Simulation summary

DD-r²SCAN run on 4H-SiC [P63mc], interstitial B, net spin 1 μB at charge +2 and 0 μB at charge +1 finished: mass-weighted displacement ΔQ between charge states +2 and +1 = 1.03 amu^½ Å, maximum ionic displacement between the +2 and +1 charge states = 0.18 Å
r²SCAN run on silicon, B_Si–Niᵢ complex, net spin 1 μB at charge 0 and 0 μB at charge -1 finished: mass-weighted displacement ΔQ between charge states 0 and -1 = 5.29 amu^½ Å, maximum ionic displacement between the 0 and -1 charge states = 0.66 Å